CuAl (C2/m), H_Al-derived rearranged defect, begun on the 4i Al site whose nearest neighbor is Cu at 2.50 Å, cell with β = 125°
functional: r²SCAN
remark: not checked against measurements; a host atom left its site as it relaxed
ΔE_f relative to the most stable H site (Cu-rich limit set by E_f = 0 for a native defect): 0.73 eV
ΔE_f relative to the most stable H site (Al-rich limit set by E_f = 0 for a native defect): 1.39 eV
relative formation energy of H (most stable site = 0) at chemical potentials midway between the two limits: 0.96 eV

amorphous 2:1:2 indium-gallium-zinc oxide, H on metal at an O vacancy holding one H (charge +1)
functional: LAK on r2SCAN geometries
remark: such values missed their lab check, which had only other elements; a learned potential made the glass; some sites include a lasting rearrangement of the glass
²H nuclear quadrupole coupling constant C_Q (mean absolute value, 21 sites): 0.064 MHz
²H nuclear quadrupole coupling constant C_Q (absolute value, minimum over 21 sites): 0.035 MHz
largest ²H NMR quadrupolar coupling magnitude C_Q in a set of 21 sites: 0.091 MHz
standard deviation (1σ) of the magnitude of the ²H quadrupolar coupling constant C_Q over 21 sites: 0.018 MHz
⟨abs(C_Q)⟩ of ²H over 4 sites bonded to 1 Ga and 1 Zn: 0.077 MHz
⟨abs(C_Q)⟩ of ²H over 3 sites bonded to 1 In and 1 Zn: 0.064 MHz

Al(C2H5)3* → Al(C2H5)2* + C2H5* step on a mixed Al/Ni-terminated NiAl(110) slab carrying 0.6 co-adsorbed iPr-amd per nm², 1.64 nm² cell, iPr-amd: N,N'-diisopropylacetamidinate
functional: rev-vdW-DF2
remark: this method missed its lab check on clean surfaces' barriers
activation energy (E_a) relative to the adsorbed reactant state: 0.30 eV
transition-state energy relative to the gas-phase reactant: -1.02 eV

the aqueous cleavage of the Ge-Si bond of Ge(OH)3-SiH3 (a cluster model of SiGe) by acid hydrolysis with H3O⁺, 3 further explicit waters, etchant at 1 mol/L, dissociative path
functional: LC-ωPBE-D3(BJ)/SMD//B3LYP-D4
remark: this method missed its lab check; no saddle was found, so a constrained structure stands in for it; probably too high, as the hydronium must stay beside the bond
ΔG_TS2 (Ge-O bond forming + H transfer, T = 25 °C, relative to the free reactants): 190.3 kJ mol⁻¹

GaP, titanium dopant on a gallium site (Ti_Ga), net spin 0 μB at charge +1 and 1 μB at charge 0
functional: HISS
remark: such values missed their lab check
E_em for electron capture at q = +1 (vertical, if radiative): 1.94 eV
vertical optical transition energy for electron ionization at q = 0: 2.33 eV
classical (Franck-Condon) emission energy for radiative hole capture at charge 0: 0.22 eV
optical ionization energy (vertical) for hole detrapping from charge +1: 0.60 eV

a-In2O3, O atom (neighbours In at 2.12 Å (which has 5 O), In at 2.13 Å (5 O), In at 2.16 Å (4 O); 2.64 Å from the defect) at interstitial H (charge -1; as H on metal; nearest metals In at 1.9 Å, In at 2.0 Å, In at 2.8 Å, In at 3.0 Å and In at 3.3 Å)
functional: LAK ΔSCF on r2SCAN geometries
remark: not checked against measurements; a learned potential made the glass; usually not the lowest form at this charge; without the cell's charged background, about 0.2 eV higher per unit of positive charge
O 1s core-level binding energy shift relative to the O average in the defect-free film: -0.60 eV

the aqueous cleavage of the Si-Si bond of SiF3-SiH2CH3 (a cluster model of carbon-doped silicon) by F⁻, 3 further explicit waters, etchant at 1 mol/L, associative path
functional: r2SCAN-D4/SMD//B3LYP-D4
remark: this method missed its lab check
ΔG‡(25 °C, largest rise from reactants or any earlier minimum): 84.9 kJ mol⁻¹
log10 of the Eyring rate constant per bond (s⁻¹) at 25 °C and 1 M etchant: -2.1

aqueous-phase scission of the germanium–oxygen bond in Ge(SiH3)3-OH (a molecular model for SiGe) by the F⁻ ion, 3 further explicit waters, etchant at 1 mol/L, associative path
functional: r2SCAN-D4/SMD//B3LYP-D4
remark: this method missed its lab check
relative Gibbs energy of the pre-reactive complex (25 °C, separated reactants as zero): 20.9 kJ mol⁻¹
Gibbs free energy of the first intermediate (adduct) relative to the separated reactants at 25 °C: 35.8 kJ mol⁻¹
ΔG of the second intermediate vs. separated reactants (adduct, 25 °C): 68.5 kJ mol⁻¹
G(product complex) − G(separated reactants) at 25 °C: 74.7 kJ mol⁻¹

SiC(CH3)(NCH3)2 adsorbed on Ni/Si-terminated NiSi(010) (axes b < a < c)
functional: rev-vdW-DF2
remark: the surface itself rearranges; a pose that displaces a surface atom is lower
nearest-neighbour N_ads–Si_surf distance: 1.75 Å
nearest-neighbour N_ads–Ni_surf distance: 2.12 Å
nearest-neighbour Si_ads–Ni_surf distance: 2.24 Å
d_min(Si_ads-Si_surf): 2.35 Å
r_max(C–N), adsorbate-internal bonds: 1.52 Å
C–C bond length in the adsorbate: 1.53 Å

gaseous FeCl2(CO)4, name: tetracarbonyldichloroiron
functional: binary-encounter-Bethe (BEB) theory on Hartree-Fock orbitals with an ωB97M-V threshold
remark: not checked against measurements
rate coefficient for ionization by electron impact (Maxwell–Boltzmann distribution, k_BT_e = 2 eV): 3.5e-16 m³/s
rate coefficient for ionization by electron impact (Maxwell–Boltzmann distribution, k_BT_e = 3 eV): 3e-15 m³/s
rate coefficient for ionization by electron impact (Maxwell–Boltzmann distribution, k_BT_e = 5 eV): 2.1e-14 m³/s
rate coefficient for ionization by electron impact (Maxwell–Boltzmann distribution, k_BT_e = 10 eV): 1.1e-13 m³/s

SiH3N(CH3)2 adsorbed on Si-terminated C54-TiSi2(111) precovered with 17.6 Ti per nm², 1.36 nm² cell
functional: rev-vdW-DF2
remark: this method missed its lab check on clean surfaces; the program warned about an electronic state; an adsorbed state may be short-lived; it may split as it lands
adsorption energy (negative values indicate binding): -2.70 eV

amorphous Ga-Zn oxide (Ga:Zn = 1:1), O atom (bonded to 2 Ga and 1 Zn; to 2 Ga and 2 Zn without the defect; 3.48 Å from the defect) at an O vacancy holding one H (charge -1; as H on metal; the missing O was bonded to 2 Ga and 1 Zn; nearest metals Ga at 1.8 Å, Ga at 1.8 Å, Zn at 2.4 Å, Zn at 3.0 Å and Zn at 3.3 Å)
functional: HSE06 on r2SCAN geometries
remark: such values missed their lab check; a learned potential made the glass; metals trap two of the electrons
¹⁷O quadrupole coupling C_Q (eQV_zz/h): 5.34 MHz

reaction TaCp2* + H* → Ta(Cp)* + CpH* on Si-terminated TaSi2(10-12)
functional: harmonic transition-state theory on RPBE//rev-vdW-DF2
remark: the saddle is only one stage's, and another may be higher; the barrier may be far too high, as the path may not begin at the reactant's lowest pose; DFT didn't follow the whole path
common logarithm of the rate constant of the forward reaction in s⁻¹ per site, at 200 °C and unit coverages: -0.2
common logarithm of the rate constant of the forward reaction in s⁻¹ per site, at 300 °C and unit coverages: 2.1
common logarithm of the rate constant of the forward reaction in s⁻¹ per site, at 400 °C and unit coverages: 3.7
log10 of the reverse rate constant in s⁻¹ at 300 °C, per site at unit coverages: -8.1

bond scission of adsorbed HCOOH that gives CHOH* and O* on iridium (100)
functional: optB88-vdW//rev-vdW-DF2
remark: not checked against measurements
surface reaction energy ΔE, each adsorbate in its own cell: -0.13 eV

parallel bilayer of GaSe-type AlSe with its upper layer shifted 5/12 of the cell's long diagonal from AbbA AbbA stacking, sites lettered from the bottom, anions in capitals, AbbA BccB is at 1/3
functional: r2SCAN+rVV10
remark: not checked against measurements
E − E(AbbA BccB): 6.97 meV per unit cell
interlayer distance between facing atomic planes: 3.420 Å
ΔV (top vacuum − bottom vacuum): 1.6 mV

an As dangling bond (backed by one As, one Ga and one In) with added SH near the interface of Al2O3 on As-terminated In0.5Ga0.5As(001), 1.3 Å into the In0.5Ga0.5As from interface 2, the lower As-terminated (001) face of In0.5Ga0.5As against Al2O3
functional: r²SCAN
remark: one site in one model; the site was built around H, so may be tight; a lower structure may be missing; the passivant also bonds to other atoms; a nearby site is lower; a lower state of another sort isn't counted; not checked against measurements
passivation reaction energy (negative if exothermic) exchanging atoms with orthorhombic S8 and H2 molecules (Fermi level at mid-gap of In0.5Ga0.5As): -0.32 eV
H2S-based passivation reaction energy with 1/2 H2 by-product (negative if exothermic), Fermi energy at mid-gap of In0.5Ga0.5As: -0.04 eV

amorphous 4:2:3 indium-gallium-zinc oxide, O atom (neighbours Ga at 1.86 Å (which has 4 O), Zn at 1.92 Å (4 O), Zn at 2.05 Å (5 O); 2.64 Å from the defect) at an O vacancy with one H 2.7 Å away (charge -1; as H on metal; the missing O was bonded to 1 In, 1 Ga and 1 Zn; the metals nearest to the vacant site are Zn at 1.8 Å, In at 1.8 Å, In at 2.8 Å, In at 2.9 Å and Ga at 3.1 Å)
functional: r²SCAN
remark: not checked against measurements; a learned potential made the glass; metals trap two of the electrons, and in HSE06 such forms are almost never as stable as charge +1; without the cell's charged background, about 0.2 eV higher per unit of positive charge; with the core hole its sign may differ
O 1s binding energy shift without final-state effects, relative to the O average in the defect-free film: -0.42 eV
initial-state O 1s core-level binding energy shift relative to the same atom in the defect-free structure: -0.66 eV

rutile SnO2(110) bearing terminal and bridging OH at 4.7 and 4.7 nm⁻² respectively, N atom (in C2H8NOSn; bonded to H, 2 C and Sn; donating an H bond to O) of the adsorbed product of the step (O)2Sn(NMe2)2* + H2O → (O)2Sn(NMe2)(OH)* + HNMe2 (earlier: Sn(NMe2)4 binds at O-H and loses NMe2 as HNMe2, then the grafted group loses NMe2 as HNMe2 to another O-H), coverage 0.78 per nm²
functional: PBEsol ΔSCF on r2SCAN+rVV10 geometries
remark: not checked against measurements; one NMe2 had taken a further hydrogen beforehand, which the equation doesn't show; the product may have lower forms
ΔE_B(N 1s) vs. gas-phase Sn[N(CH3)2]4 (N bonded to 2 C and Sn): 2.04 eV

elementary step *MoO(OH)Br2 → *MoO2Br2 + *H on tetragonal-phase MoSi2(110) with mixed Mo/Si termination
functional: harmonic transition-state theory on r2SCAN+rVV10//rev-vdW-DF2
remark: the same calculation in rev-vdW-DF2 missed its lab check on barriers
log10 of the forward rate coefficient in s⁻¹ at 200 °C: 3.7
log10 of the forward rate coefficient in s⁻¹ at 300 °C: 5.3
log10 of the forward rate coefficient in s⁻¹ at 400 °C: 6.5
log10 of the reverse rate constant in s⁻¹ at 300 °C, per site at unit coverages: 5.0

Ga-Zn-O in the amorphous phase (Ga:Zn at. ratio 1:5), O atom (bonded to 1 Ga and 3 Zn; 3.23 Å from the defect) at an O vacancy (charge +2; the missing O was bonded to 4 Zn; nearest metals Zn at 1.6 Å, Zn at 1.9 Å, Zn at 2.2 Å, Zn at 2.5 Å and Zn at 3.1 Å)
functional: r²SCAN
remark: not checked against measurements; a learned potential made the glass; includes a lasting rearrangement of the glass; without the cell's charged background, about 0.2 eV higher per unit of positive charge; with the core hole its sign may differ
O 1s binding energy shift without final-state effects, relative to the O average in the defect-free film: 0.42 eV
initial-state O 1s core-level binding energy shift relative to the same atom in the defect-free structure: 0.14 eV

Au impurity at the bcc-Mo Σ13(510)[001] STGB, substituting on the most open Mo site, one solute atom per 0.76 nm²
functional: r²SCAN
remark: this method missed its lab check
segregation energy relative to a substitutional site in bulk Mo (negative = favorable segregation): -1.32 eV

gas-phase ligand-exchange reaction WOF4 + Ga(CH3)3 → WO(CH3)F3 + Ga(CH3)2F
functional: ωB97M-V//ωB97X-D3(BJ)
remark: not checked against measurements
H(products) − H(reactants) at 298 K: 4.5 kJ mol⁻¹
ΔG of reaction at 100 °C and 1 bar: -2.4 kJ mol⁻¹
ΔG of reaction at 200 °C and 1 bar: -4.7 kJ mol⁻¹
ΔG of reaction at 300 °C and 1 bar: -7.1 kJ mol⁻¹
ΔG of reaction at 400 °C and 1 bar: -9.5 kJ mol⁻¹

SiO2 (P3121), cleavage along the (10-10) plane, α-quartz structure, cut between atomic planes 0.61 Å apart, with Si outermost on one side and O on the other
functional: PBEsol on rescaled r2SCAN geometries
remark: not checked against measurements; may depend on the slab's thickness
sum of the unrelaxed surface energies of the two cleavage faces (γ_1 + γ_2): 6.23 J m⁻²

otherwise clean GaAs(111)A (2×2), reaction AsH3(g) + Cl* → AsH2* + HCl(g) (exchange with a surface group; the molecule's H atom bonds to the surface group's Cl atom, and the rest of the molecule stays on the surface) at a surface Ga atom, a neighbouring As bears H, 1.66 nm² cell
functional: HSE06-D3(BJ)//r2SCAN+rVV10
remark: not checked against measurements
E_a (relative to the adsorbed state): 1.32 eV
E_TS relative to separated reactants: 0.61 eV
reverse activation energy from the adsorbed products: 0.22 eV
ΔE‡_overall, largest rise from any state to a subsequent one, desorption step included: 1.59 eV

Si, complex formed by selenium at a substitutional site and aluminum at a substitutional site (Se_Si–Al_Si), charge 0, spin 1/2, about C3v symmetry, nucleus: Si with 3 Si at 2.34 Å and 1 Se at 2.50 Å, with the most spin, mean of 3 alike
functional: r2SCAN on HSE06 geometries
remark: probably depends on the cell's size
net spin within the atom's Voronoi cell: 0.122 electrons

MgO, complex formed by a nitrogen dopant on an oxygen site and a lithium dopant on a magnesium site (N_O–Li_Mg), charge 0, spin 1, about C2v symmetry
functional: PBEsol on HSE06 geometries
remark: such values missed their lab check; not corrected for spin contamination
D_SS: 29155 MHz
magnitude of the zero-field splitting parameter E (spin-spin contribution only): 156 MHz

V_O near an interface of HfO2/SiO2/Si(110), 0.9 Å into the amorphous HfO2 from interface 2, the first interface of SiO2 with HfO2, total charge +1, reaction: H in the O vacancy → the vacancy + H on a nearby anion
functional: r²SCAN
remark: one path at one site in one model; the products have a lower arrangement; only H's modes are counted; not checked against measurements
zero-point energy of the transition state minus that of the reactant state, with hydrogen: -0.042 eV
zero-point correction to the forward migration or reaction barrier for ²H: -0.030 eV
zero-point vibrational energy correction to the reverse activation barrier, ordinary hydrogen (¹H): -0.157 eV
zero-point correction to the reverse barrier with deuterium: -0.111 eV
zero-point energy of the products minus that of the reactants, with hydrogen: 0.115 eV
ΔE_ZPE (reaction, D): 0.082 eV

N-doped 2H-MoTe2 (P63/mmc) with 2.08% of Te sites substituted (5.4×10²⁰ cm⁻³), bulk layered crystal, periodic array of neutral dopants, at the undoped r2SCAN+rVV10 lattice, no spin-orbit coupling
functional: TASK on r2SCAN+rVV10 geometries
remark: not checked against measurements; its carriers are neither clearly free nor bound
E_c(K) − E_CBM in the undoped host: 0.027 eV
Δ(E_K − E_CBM) of the conduction valley at K on doping: -0.106 eV
valence-band maximum minus the K valence-valley energy, undoped host: 0.040 eV

monoclinic HfO2 (P21/c), Al on Hf's site next to W on Hf's site, charge -2, spin 3/2, about C1 symmetry, nucleus: W with 6 O at 2.02 to 2.23 Å, part of the defect and with the most spin
functional: DD-PBE0 on HSE06 geometries
remark: transition-metal guests' couplings missed their lab check; much of the isotropic part may be the PAW potential's error; the PAW potential made test molecules' isotropic parts too large; the orbital term is left out, and may be large; the isotropic part lacks core polarization
A_iso(¹⁸³W): -181 MHz

BN (P63/mmc), layered hexagonal structure, in shear on (10-10) along [-12-10], other stresses relaxed
functional: r2SCAN+rVV10
remark: past the first instability in r2SCAN+rVV10
shear-induced dilatation at 24.5% shear strain: -1.2 %
shear-induced dilatation at 28% shear strain: -1.6 %
shear-induced dilatation at 31.5% shear strain: -2.2 %
shear-induced dilatation at 35% shear strain: -2.7 %
shear-induced dilatation at 38.5% shear strain: -3.8 %
shear-induced dilatation at 42% shear strain: -5.1 %

In-Ga-O in the amorphous phase (In:Ga at. ratio 3:1), Ga atom (bonded to 5 O; 2.69 Å from the defect) at an O vacancy with one H 3.6 Å away (charge -1; as H on metal; the missing O was bonded to 3 In and 1 Ga; the metals nearest to the vacant site are Ga at 1.3 Å, In at 1.7 Å, In at 2.6 Å, In at 2.6 Å and In at 3.7 Å)
functional: LAK on r2SCAN geometries
remark: such values missed their lab check; a learned potential made the glass; metals trap two of the electrons, and in HSE06 such forms are almost never as stable as charge +1; the sign means little, as η is near 1
⁷¹Ga quadrupole coupling C_Q (eQV_zz/h): 15.7 MHz

intermediate of the gas-phase oxidative addition Rh(EtCp) + H2S → RhH(EtCp)(SH), triplet, with both the old and the new bonds
functional: r2SCAN-D4//ωB97X-D3(BJ)
remark: not checked against measurements
ΔH(298 K) relative to separated reactants: -126.1 kJ mol⁻¹